Computed values

Sr2YScNi4Zn2 in C222 | PET-OMat-S (machine-learned potential) | polycrystalline shear modulus in the Voigt-Reuss-Hill approximation: 24.03 GPa | aggregate Young's modulus Y (VRH): 63.92 GPa | Poisson's ratio (Voigt–Reuss–Hill average): 0.330 | polycrystalline longitudinal sound velocity: 4.123 km/s | transverse sound velocity v_t of the polycrystalline aggregate: 2.078 km/s | elastic Debye temperature θ_D: 255.0 K
SnPbInI7 in Cm | GGA-PBEsol | polycrystalline shear modulus in the Voigt-Reuss-Hill approximation: 8.14 GPa | aggregate Young's modulus Y (VRH): 20.16 GPa | Poisson's ratio (Voigt–Reuss–Hill average): 0.238 | polycrystalline longitudinal sound velocity: 2.009 km/s | transverse sound velocity v_t of the polycrystalline aggregate: 1.178 km/s